{"compound": "hydrolysis of the Ge-H bond of Ge(GeH3)3-H (a cluster model of germanium) by water assisted by NH3 in aqueous solution", "system": "1 M etchant, +3 explicit H2O, direct reaction, no adduct formed", "method": "PBE0-D3(BJ)/SMD//B3LYP-D4", "remark": "this method missed its lab check; ωB97M-V's barriers for Ge and SiGe are far above those from measured etch rates", "Gibbs energy of activation at 25 °C taken as the largest increase from the reactants or any preceding minimum [kJ mol⁻¹]": 136.1, "log10 of the per-bond transition state theory rate in s⁻¹ at 25 °C in 1 M etchant": -11.1}
{"compound": "bare Pt(111)", "system": "C atom (in C3NiO3; bonded to O and Ni) of the adsorbed product of the step Ni(CO)4 → Ni(CO)3* + CO*, coverage 0.94 per nm²", "method": "r²SCAN ΔSCF on r²SCAN+rVV10 geometries", "remark": "not checked against measurements; the program warned about the relaxation's electronic state; the product may have lower forms", "C 1s BE shift (adsorbate-free surface WF added, ref. C bound to O and Ni in Ni(CO)4 gas) [eV]": -2.16, "initial-state part of the C 1s shift (relative to C bonded to O and Ni in gaseous Ni(CO)4, after adding the adsorbate-free surface's work function) [eV]": 0.53, "final-state (screening) part of the C 1s shift (relative to C bonded to O and Ni in gaseous Ni(CO)4, after adding the adsorbate-free surface's work function) [eV]": -2.69}
{"compound": "atomically adsorbed fluorine on Cl-covered NbSi2(10-12) (Si-terminated, initial Cl coverage 5.2 per nm²)", "system": "surface cell area 1.53 nm²", "method": "rev-vdW-DF2", "nearest-neighbour F_ads–Si_surf distance [angstrom]": 1.63}
{"compound": "beta-Ga2O3", "space_group": "C2/m", "system": "Al on Ga's site next to a vacancy of O, on the O site with 3 Ga neighbours at a mean 1.91 Å and the Ga site with 6 O neighbours at a mean 2.00 Å, net spin 0 μB at charge +2 and 1 μB at charge +1, in a metastable form at charge +2", "method": "r2SCAN", "remark": "one charge is never the lowest (negative U); the pair isn't bound at some charges; one vibration describes it poorly; from an extrapolated curve; such barriers missed their lab check, and real ones can be far lower", "Eb,n (classical, CC diagram, q = +2 before capture) [eV]": 0.29, "Marcus barrier for electron capture in charge state +2 [eV]": 0.17}
{"compound": "monoclinic HfO2", "space_group": "P21/c", "system": "Lu on Hf's site next to W on Hf's site, charge +1, atom: W with 7 O at 1.86 to 2.21 Å, part of the defect", "method": "HSE06 ΔSCF on r²SCAN geometries", "remark": "such values missed their lab check, which had only other elements", "W 4f BE shift referenced to the tungsten-on-hafnium defect with charge +2 [eV]": -0.27}
{"compound": "α-aluminum(III) oxide", "space_group": "R-3c", "system": "interstitial Ta (Ta(i)), charge 0, spin 1/2, about C1 symmetry, nucleus: Ta with 6 O at 2.16 to 2.22 Å and 2 Al at 2.31 Å, part of the defect and with the most spin", "method": "r²SCAN on HSE06 geometries", "Voronoi spin population of the atom [electrons]": 0.678}
{"compound": "tantalum(III) nitride", "space_group": "P-62m", "system": "one C atom captured by the N monovacancy, vacancy creation plus C insertion beside 5 Ta, CH4 dissociating to supply C and give off H2, removed N at the pure element's chemical potential", "method": "PBEsol on rescaled r²SCAN geometries", "remark": "not checked against measurements", "E_sol (no ZPE) [eV]": 2.70, "ΔE_sol (with r2SCAN ZPE correction) [eV]": 2.18}
{"compound": "aluminium nitride", "space_group": "P63mc", "system": "Cr_Al at a c-type screw threading dislocation, Burgers vector b = [0001], ξ ∥ [0001], most stable core structure found, defect spacing of 10.0 Å along the dislocation line", "method": "r2SCAN", "remark": "not checked against measurements", "ε(+1/0) − E_VBM,bulk at the core [eV]": 1.62, "ε(0/-1) − E_VBM,bulk at the core [eV]": 2.31, "ε(-1/-2) − E_VBM,bulk at the core [eV]": 3.21, "(+2/+1) transition level above the bulk valence band maximum for the defect in bulk material [eV]": 0.00, "(+1/0) transition level above the bulk valence band maximum for the defect in bulk material [eV]": 2.23, "(0/-1) transition level above the bulk valence band maximum for the defect in bulk material [eV]": 3.27}
{"compound": "α-cristobalite SiO2(101) with a single-silanol surface concentration of 4.9 × 10¹⁴ cm⁻²", "system": "reaction O-H* + ZrCp(NMe2)3 → O-Zr(NMe2)3* + CpH (first ligand exchange), 1.63 nm² supercell", "method": "transition-state theory on r²SCAN+rVV10", "remark": "this method missed its lab check on barriers; a barrierless path may exist; a higher saddle may lie on the way", "log10 surface reaction rate constant (s⁻¹, from the adsorbed state, 100 °C)": 3.7, "log10 surface reaction rate constant (s⁻¹, from the adsorbed state, 200 °C)": 5.7, "log10 surface reaction rate constant (s⁻¹, from the adsorbed state, 300 °C)": 7.1, "log10 surface reaction rate constant (s⁻¹, from the adsorbed state, 400 °C)": 8.1}
{"compound": "amorphous In-Ga-Zn oxide (In:Ga:Zn = 2:3:1)", "system": "O atom (bonded to 1 In and 2 Ga; 3.89 Å from the defect) at an O vacancy (charge +2; the missing O was bonded to 1 In and 2 Ga; nearest metals Ga at 2.3 Å, Ga at 2.4 Å, In at 2.6 Å, Zn at 2.8 Å and Ga at 3.1 Å)", "method": "r2SCAN", "remark": "such values missed their lab check; a learned potential made the glass; includes a lasting rearrangement of the glass", "oxygen-17 quadrupolar coupling C_Q [MHz]": 4.53, "η (EFG)": 0.13}
{"compound": "magnesium monoxide", "system": "vacancy on the O sublattice complexed with a N substitutional on O (VO–NO), charge 0, spin 1/2, about C2v symmetry, nucleus: Mg with 5 O at 2.02 to 2.09 Å, with the most spin, mean of 2 alike", "method": "HSE06", "remark": "the isotropic part lacks core polarization", "A_iso(²⁵Mg) [MHz]": -13.8, "²⁵Mg axial hyperfine parameter b (A∥ = a + 2b) [MHz]": -1.58}
{"compound": "the gas-phase ion-pair formation e⁻ + YCl2(OtBu) → YCl(OtBu)⁺ + Cl⁻ + e⁻", "method": "B2GP-PLYP-D3(BJ)//ωB97X-D3(BJ)", "remark": "not checked against measurements", "thermochemical reaction threshold ΔE(0 K) [eV]": 7.60}
{"compound": "bare, unpassivated (-111) surface of the monoclinic polymorph of ZrO2", "system": "N atom (in C4H10N; bonded to 2 C, and to Zr of the surface) of reacted Ta(NtBu)(NEt2)3 (split into C12H29N3Ta (on O and Zr) and C4H10N (on Zr)), coverage 0.56 × 10¹⁴ cm⁻²", "method": "HSE06 ΔSCF on r²SCAN+rVV10 geometries", "remark": "not checked against measurements; other products may be lower", "shift in N 1s binding energy relative to N bonded to 2 C and Ta in gaseous TBTDET [eV]": -0.72}
{"compound": "protonolysis reaction W(CH3)6(g) + HCl(g) → W(CH3)5Cl(g) + CH4(g)", "method": "transition-state theory with Eckart tunneling on PBE0-D3(BJ)//ωB97X-D3(BJ)", "remark": "the same calculation in ωB97M-V missed its lab check on rates", "log₁₀[k∞(100 °C)/(cm³ molec⁻¹ s⁻¹)]": -18.6, "log₁₀[k∞(200 °C)/(cm³ molec⁻¹ s⁻¹)]": -17.6, "log₁₀[k∞(300 °C)/(cm³ molec⁻¹ s⁻¹)]": -16.9, "log₁₀[k∞(400 °C)/(cm³ molec⁻¹ s⁻¹)]": -16.5}
{"compound": "hydroxylated wurtzite ZnO(0001), with 5.6 bridging OH per nm²", "system": "reaction O-H* + O-InMe2* → (O)2InMe* + CH4 (later ligand exchange; following O-H* + InMe3 → O-InMe2* + CH4; the grafted In is bonded to one O and one OH of the surface), 1.08 nm² cell", "method": "transition-state theory on rev-vdW-DF2//r²SCAN+rVV10", "remark": "r2SCAN+rVV10 missed its lab check on barriers; may be largely strain; the polar slab has an unscreened field", "lg(k/s⁻¹), intermediate → TS, at 100 °C": 1.4, "lg(k/s⁻¹), intermediate → TS, at 200 °C": 3.8, "lg(k/s⁻¹), intermediate → TS, at 300 °C": 5.4, "lg(k/s⁻¹), intermediate → TS, at 400 °C": 6.5}
{"compound": "amorphous mixed oxide of indium, gallium and zinc in the atomic proportions 10:1:1", "system": "O atom (neighbours In at 2.08 Å (which has 5 O), In at 2.22 Å (5 O), In at 2.25 Å (5 O), In at 2.36 Å (6 O)), defect-free, melt-quenched sample 5, broadened by 1 eV, energy scale aligned to the experimental peak of ZnO", "method": "r²SCAN with a full core hole", "remark": "not checked against measurements; a learned potential made the glass", "O K-edge absorption cross section at the 1st of 3 peaks [Mb]": 1.18, "maximum cross-section σ_max of O K-edge absorption peak 2 of 3 [Mb]": 0.81, "σ_abs at the 3rd of 3 O K-edge peaks [Mb]": 0.58}
{"compound": "reaction Al(CH3CH(CH2)CH3)(Cp)* → Al(Cp)* + CH3CH(CH2)CH3* on Al/Cu-terminated η2-CuAl(001) (axes b < c < a)", "method": "rev-vdW-DF2", "remark": "this method missed its lab check", "transition-state energy relative to the adsorbed reactant [eV]": 0.39}
{"compound": "amorphous In2O3", "system": "O atom (bonded to 3 In; 3.40 Å from the defect) at an O vacancy with one H 3.3 Å away (charge -1; as H on metal; the missing O was bonded to 3 In; the metals nearest to the vacant site are In at 1.4 Å, In at 1.9 Å, In at 2.3 Å, In at 3.1 Å and In at 3.8 Å)", "method": "LAK on r²SCAN geometries", "remark": "such values missed their lab check; a learned potential made the glass; metals trap two of the electrons, and in HSE06 such forms are almost never as stable as charge +1", "oxygen-17 quadrupolar coupling C_Q [MHz]": 5.07}
{"compound": "gas-phase ligand exchange MoO2(acac)2 + SiH2I2 → MoO2(acac)I + SiH2IOC(CH3)(CHC(CH3)(O))", "system": "acac: acetylacetonate", "method": "transition-state theory with Eckart tunneling on ωB97M-V//ωB97X-D3(BJ)", "remark": "not checked against measurements; a far lower saddle may exist", "base-10 logarithm of the high-pressure-limit probability of reaction per collision at 100 °C": -11.3, "base-10 logarithm of the high-pressure-limit probability of reaction per collision at 200 °C": -10.5, "base-10 logarithm of the high-pressure-limit probability of reaction per collision at 300 °C": -9.9, "base-10 logarithm of the high-pressure-limit probability of reaction per collision at 400 °C": -9.5}
{"compound": "otherwise clean Si0.5Ge0.5(001)-(2×1) coherently strained to Si (−2.0% strain)", "system": "reaction SiHCl* → SiCl* + H* (decomposition of an adsorbed fragment; the group's H moves to a surface Ge atom that is bonded to its site) bridging neighbouring atoms of two dimers in one row (Si and Si), 2.36 nm² surface cell", "method": "rev-vdW-DF2//r²SCAN+rVV10", "remark": "r2SCAN+rVV10 missed its lab check on barriers; one random arrangement of the alloy; the reference surface relaxed to a lower form", "forward reaction barrier, Ea,fwd [eV]": 0.94, "ΔE‡_rev [eV]": 0.66}
{"compound": "gas-phase dissociative electron attachment e⁻ + TiPh(OMe)3 → TiPh(OMe)2⁻ + OCH3", "method": "B2GP-PLYP-D3(BJ)//ωB97X-D3(BJ)", "remark": "not checked against measurements", "thermochemical reaction threshold ΔE(0 K) [eV]": 4.05}
{"compound": "beta-trisilicon tetranitride", "system": "Si-on-N antisite defect complexed with an Al substitutional on Si (SiN–AlSi), N site with Si coordination number 3 and average bond distance 1.74 Å, supercell moment 0 μB for charge 0, 1 μB for charge -1, metastable atomic arrangement for charge 0", "method": "r2SCAN", "remark": "one charge is never the lowest (negative U); the pair isn't bound at some charges; such values missed their lab check", "full width at half maximum of the emission band at 0 K for electron capture at charge 0 [eV]": 0.61, "FWHM at 0 K of the luminescence from hole capture by a centre of charge -1 [eV]": 0.53}
{"compound": "cleavage of the Ta–O bond by aqueous HF2⁻ in the TaO(OH)2-OTaO(OH)2 cluster model of Ta2O5", "system": "extra explicit waters: 4, etchant: 1 M, path: new group binds to the metal first", "method": "ωB97M-V/SMD//B3LYP-D4", "remark": "this method missed its lab check; the metal has fewer neighbors than in many solids, so may react far more easily than its film; the metal may hold too few waters; ωB97M-V's barriers on metals are below measured ones; forms with a further bridge, which can be much lower, were left out", "electronic part (gas phase) of the Gibbs activation barrier at 25 °C [kJ mol⁻¹]": 109.1, "continuum solvation contribution to the Gibbs energy of activation at 25 °C [kJ mol⁻¹]": -44.9, "vibrational zero-point term in the activation Gibbs energy at T = 25 °C [kJ mol⁻¹]": -4.6, "thermal contribution to the activation enthalpy (excluding zero-point energy) at 25 °C [kJ mol⁻¹]": -1.6, "entropic component of the activation free energy (−TΔS, 25 °C) [kJ mol⁻¹]": 2.1}
{"compound": "amorphous SiBCN containing 8 atomic percent hydrogen (modeled as Si28B24N54C8H10)", "system": "reaction B-C + CH3OH → B-OCH3 + H-C of one molecule with one B-C bond, one 1.65 Å B-C bond singled out for a low TS, attacked B center bearing 2 N and 1 C, outgoing C attached to 3 B and 1 Si with its other bonds 103°, 113° and 117° from the one that breaks", "method": "rev-vdW-DF2 on r²SCAN+rVV10 geometries", "remark": "not checked against measurements; the glass is a bond-switching model; this glass's gap and easiest reactions may be those of defects", "energy of the pre-reaction complex relative to the gas-phase molecule and the bare glass [eV]": -0.72}